Calculated properties

PBEsol on HSE06 geometries gives interstitial Ta in monoclinic HfO2 [P21/c] (charge -2, spin 1/2, about C1 symmetry) (remark: this charge is never the stable one) a N↑ − N↓ summed over all Hf atoms of 0.25 electrons, a N↑ − N↓ summed over all O atoms of 0.33 electrons and a N↑ − N↓ summed over all Ta atoms of 0.42 electrons. r²SCAN on HSE06 geometries gives Si_Hf in ordered Hf₀.₅Zr₀.₅O₂ [#7] (polar orthorhombic phase, Hf and Zr in alternate (001) planes, charge +1, spin 1/2, about C1 symmetry) a N↑ − N↓ summed over all Hf atoms of -0.02 electrons, a N↑ − N↓ summed over all O atoms of 1.03 electrons, a N↑ − N↓ summed over all Si atoms of 0.00 electrons and a N↑ − N↓ summed over all Zr atoms of -0.01 electrons.